Computed values

At the PBE0-D3(BJ)//ωB97X-D3(BJ) level, the reactant complex of the gas-phase protolysis In(CH3)3 + (CH3)2NNH2 → In(CH3N(CH3)NH)(CH3)2 + CH4 (singlet) (remark: not checked against measurements) shows an enthalpy change from the free reactants at 298 K of -71.2 kJ/mol.
At the r²SCAN level, a Ga atom (bonded to 4 O; 3.48 Å from the defect) at interstitial H (charge +1; as a hydroxyl; nearest metals Ga at 2.3 Å, Zn at 2.4 Å, Zn at 2.5 Å, Zn at 2.7 Å and Ga at 2.9 Å) in amorphous 1:3:2 indium-gallium-zinc oxide (remark: not checked against measurements; a learned potential made the glass; includes a lasting rearrangement of the glass; without the cell's charged background, about 0.2 eV higher per unit of positive charge; with the core hole its sign may differ) shows an initial-state contribution to the Ga 1s binding energy shift from the average over Ga atoms in the defect-free film of 0.54 eV and an initial-state Ga 1s core-level binding energy shift relative to the same atom in the defect-free structure of 0.13 eV.
According to r²SCAN, a Ga atom (bonded to 5 O; 3.81 Å from the defect) at an O vacancy (charge +2; the missing O was bonded to 3 Ga; nearest metals Ga at 1.8 Å, Ga at 2.1 Å, Ga at 2.8 Å, In at 3.1 Å and Ga at 3.5 Å) in a-In-Ga-O (cation ratio In:Ga = 1:2) (remark: not checked against measurements; a learned potential made the glass; without the cell's charged background, about 0.2 eV higher per unit of positive charge; with the core hole its sign may differ) has an initial-state contribution to the Ga 1s binding energy shift from the average over Ga atoms in the defect-free film of -0.25 eV and an initial-state Ga 1s core-level binding energy shift relative to the same atom in the defect-free structure of -0.03 eV.
According to harmonic transition-state theory on r2SCAN+rVV10//rev-vdW-DF2, the reaction MoCp2Cl2* → MoCp2Cl* + Cl* on Mo(110) precovered with 24.0 B per nm² (supercell area of 1.75 nm²) (remark: the same calculation in rev-vdW-DF2 missed its lab check on clean surfaces' barriers; the search may have missed a lower arrangement of the layer; may be too fast, as any rise to the separated fragments isn't counted) has a 200 °C forward rate constant, log10(k/s⁻¹) of 9.4, a 300 °C forward rate constant, log10(k/s⁻¹) of 10.1, a 400 °C forward rate constant, log10(k/s⁻¹) of 10.6 and a log₁₀ of the surface reaction probability per collision from the gas phase at 300 °C of 0.0.
According to r2SCAN with HSE06 band edges, B on O's site in B-Nb2O5 [C2/c] (on the 8f site with 2 Nb neighbours at a mean 1.94 Å, in the growth that favours it most, with chemical potentials relative to the elements of -1.87 eV for B and -3.19 eV for O) (remark: a lower state may be missing; not checked against measurements) has an E_f(q = +4, EF = E_VBM) of -10.70 eV.
At the DD-PBE0 level, nitrogen substituting for oxygen in amorphous gallium zinc oxide with Ga:Zn = 2:1 (O site, originally CN = 3 with r(O–Ga) = 1.83, 1.84 Å and r(O–Zn) = 2.02 Å) (remark: a learned potential made the glass; not checked against measurements, and a related check on crystals missed; a single hole may be bound too weakly; one site in one model) shows an effective electron correlation energy (U) of 1.30 eV.
At the LC-ωPBE-D3(BJ)/SMD//B3LYP-D4 level, the oxidation of the Si-Si bond in the SiH3-SiH3 cluster (a model for silicon) by the HO2⁻ anion in aqueous medium (6 extra explicit H2O, [etchant] = 1 M, multistep oxidation pathway) (remark: this method missed its lab check) shows a G(reactant complex) − G(separated reactants) at 25 °C of 17.6 kJ/mol, a relative Gibbs energy of TS1 (Si-O formation, 25 °C, separated reactants taken as zero) of 42.4 kJ/mol, a free energy ΔG_int at 25 °C of the reaction intermediate prior to bond scission relative to the free reactants of 34.5 kJ/mol, a ΔG‡ of TS2 measured from the separated reactants at 25 °C (Si–O formation with Si–Si and O–O scission) of 92.8 kJ/mol and a ΔG of the product complex vs. separated reactants (25 °C) of -486.8 kJ/mol.
According to r2SCAN+rVV10, the reaction Hf(C2H5)2* + F* + C2H6(g) → Hf(C2H5)3* + HF(g) at a top Hf atom (originally bonded to 6 F) on amorphous HfOF2 (1.39 nm² cell) (remark: not checked against measurements; one site of one small amorphous model) has a ΔE_rxn for the ligand-uptake step of 2.92 eV.
According to HSE06-D3//r2SCAN+rVV10, SiMe3Cl adsorbed on GaN(10-10), with one OH on each top Ga and one H on each top N (undissociated, 1.01 molecules/nm²) (remark: not checked against measurements; at best metastable, as a reacted form is lower in r2SCAN+rVV10) has an adsorption energy E_ads (negative = exothermic) of -0.59 eV.
According to r2SCAN+rVV10 on r2SCAN geometries, cleavage through a sheet of Te on Cu sites in the (100) plane of Cu [Fm-3m] (3.92 Te per nm² or 1 per 4 primitive cells of the plane, neutral cell, cut between atomic planes 1.79 Å apart) (remark: not checked against measurements) has a Griffith work of fracture after relaxation (both fracture surfaces together) of 2.35 J/m^2.
According to r2SCAN+rVV10, a wurtzite Al0.67Sc0.33N(0001) film sandwiched between Ti-terminated TiN(111) electrodes under short-circuit conditions (8-cation-plane film with zigzag chains of the minority cation, rock-salt TiN strained to the film lattice, abrupt single-domain model, top interface with Ru substituted for the electrode's first-plane metal, P directed away from it) (remark: not checked against measurements; the electrode is strained by up to 5.6%; an electrode reconstructed) has an n-type barrier-height shift at the top interface compared with the unmodified one of 0.95 eV.
According to HSE, a threefold-coordinated As bonded to two N and one O, in place of a Si dangling bond, near the Si4O5N2/Si(001) interface (1.9 Å into the a-Si4O5N2 from interface 1) (remark: one site in one model; shallow levels aren't counted) has a q for all EF within the Si band gap of 0.00 e.